Calculated properties

Compound & System & Functional & Remark & Energy of segregation from the middle of the slab (negative if exothermic) [eV per Si] \\
\hline
free-standing (111) slab of polar orthorhombic (Pca21) ZrO$_{2}$ with 6 cation layers & polar axis c, with 1 × (OH⁻ added on the positive face and H⁺ added on the negative face), doped with 1 Si for Zr per 46 Å² cell, dopants in the outermost cation layer at the polarization's positive face & one-shot HSE06 on r²SCAN+rVV10 orbitals and geometries & the same calculation in r2SCAN+rVV10 missed its lab check & -1.455 \\